Nb2Hf2Pb4O13 in #1 was studied in r2SCAN, where its nearest neighbours (Nb–O) equals 1.87 Å, its nearest neighbours (Hf–O) equals 2.05 Å and its nearest neighbours (Pb–O) equals 2.30 Å.
AgPdCa4 in #15 was studied in r2SCAN, where its unscreened plasma energy of free electrons equals 3.13 eV, its least unscreened plasma energy over polarisations equals 2.68 eV, its lowest plasmon equals 9.42 eV, its plasmonic quality −ε1/ε2 at 633 nm equals 1.6, its sunlight absorbed by an opaque piece equals 29 % and its daylight through a 10 nm film equals 57 %.